GaN/InₓAl₁₋ₓN (x = 0.1875), pseudomorphic on GaN(101̄0) by HSE06 + spin-orbit coupling => theoretical band gap of the first layer 3.22 eV
PbZrₓSn₁₋ₓO₃ (x = 0.5)/YLuO₃, pseudomorphic on KTaO₃(001) by a dielectric-dependent hybrid + spin-orbit coupling => theoretical band gap of the first layer 3.10 eV, theoretical band gap of the second layer 6.34 eV